Ti3AlN (Pm-3m); r²SCAN; real dielectric function ε_1(633 nm): 17; imaginary permittivity ε″ at 633 nm: 17
SrLi2Rb2F7 (C2/m, no. 12); HSE06; theoretical direct band gap: 0.99 eV
HfAl2O5 (Cmcm, no. 63); r²SCAN; bulk modulus K: 178 GPa
Be2RbCsAs2 (Cm, no. 8); r²SCAN+rVV10; Cs 5p PDOS per atom integrated over occupied states: 5.9; occupied Cs 5p band center relative to the valence band maximum: -9.08 eV; Rb 4p PDOS per atom integrated over occupied states: 6.0; occupied Rb 4p band center relative to the valence band maximum: -12.00 eV; As 4s PDOS per atom integrated over occupied states: 1.4; occupied As 4s band center relative to the valence band maximum: -9.86 eV
PtPdLa4 (P4/mcc, no. 124); r²SCAN; C11: 78.7 GPa; C12: 55.2 GPa; C13: 36.6 GPa; C33: 59.6 GPa; C44: 8.8 GPa; C66: 13.3 GPa
C2H5N5 (P21/c); r²SCAN+rVV10; m*_h,b: 3.6 m0; effective mass of holes at 3° to the a-axis: 14 m0; m_h at 3° to the (001) plane normal: 24 m0
LiCoSe2O8 (C2/m, no. 12); r²SCAN+U; cell volume per atom: 11.9 Å3/atom
GaIrCoV (F-43m, no. 216); r²SCAN; enthalpy of formation: -0.48 eV atom⁻¹
O2PbF5 (P-1, no. 2); r²SCAN+rVV10; m_e* (DOS): 10 m0; N_c at 300 K: 8.1e+20 per cm³; energy offset of the next same-spin conduction band: 1.97 eV; energy separation to the opposite-spin conduction band minimum: 0.58 eV; effective mass of a hole (m*_h): 15 m0; effective hole mass for density of states calculations: 11 m0
NiRhAs4 (P21/c); r²SCAN; As 4p PDOS per atom integrated over occupied states: 3.3; centroid of the occupied As 4p PDOS (E_F = 0): -3.26 eV
CdBaSbH (P4/nmm, no. 129); r²SCAN+rVV10; Ba 5p PDOS per atom integrated over occupied states: 6.0; occupied Ba 5p band center relative to the valence band maximum: -13.38 eV; Cd 4d PDOS per atom integrated over occupied states: 10; occupied Cd 4d band center relative to the valence band maximum: -9.27 eV; Sb 5s PDOS per atom integrated over occupied states: 1.8; occupied Sb 5s band center relative to the valence band maximum: -9.16 eV
EuK6I8 (Fm-3m, no. 225); r²SCAN+rVV10; cell volume per atom: 45.3 Å3/atom
SnZn2Rh5 (I4/mmm, no. 139); r²SCAN; CIELAB lightness L*: 84; CIE 1976 a* coordinate: 0.00; b* value: 1; CIELAB chroma: 1
CuIr5Y6 (Immm, no. 71); r²SCAN; distance between the nearest yttrium and iridium atoms: 2.95 Å; distance between the nearest yttrium and copper atoms: 2.97 Å
Cr2P3TeO12 (Cc); r²SCAN+U; saturation magnetization: 0.051 T
AlIrRuV (F-43m, no. 216); r²SCAN; mean V Bader volume: 8.8 Å^3; mean Ru Bader volume: 18.2 Å^3; mean Ir Bader volume: 22.3 Å^3; mean Al Bader volume: 4.7 Å^3
Ru2TaZrSi2 (Pm, no. 6); r²SCAN; enthalpy of formation: -0.83 eV atom⁻¹
MnNaFr2H6 (P-3m1, no. 164); r²SCAN; m_e* (DOS): 3.0 m0; N_c at 300 K: 1.3e+20 per cm³; energy offset of the next same-spin conduction band: 0.18 eV; effective hole mass for density of states calculations: 19 m0; hole effective density of states (Nv) at 300 K: 2.1e+21 per cm³; energy separation to the next valence band of the same spin: 1.36 eV
Fe2Ag2Sr3O5S2 (I4/mmm, no. 139); r²SCAN; bulk modulus K: 97 GPa
BaCd2SbAs (P3m1); HSE06; theoretical bandgap energy: 0.27 eV
TiIn2Cl5 (Cm, no. 8); r²SCAN+U+rVV10; magnitude of the Ti quadrupole coupling constant: 31.1 MHz; highest NQR transition frequency for Ti: 6.22 MHz
PaCe3Cs3Se8 (R-3m, no. 166); r²SCAN+rVV10; magnetic moment per atom: 0.13 μ_B/atom
Np2MgK2Se6 (C2/m, no. 12); r²SCAN+rVV10; electron m* (∥ a): 16 m0; m_e*[010]: 18 m0
Zr6SnBi (Pm-3); r²SCAN; shortest Zr–Zr bond length: 2.80 Å; distance between the nearest zirconium and tin atoms: 3.16 Å; distance between the nearest zirconium and bismuth atoms: 3.17 Å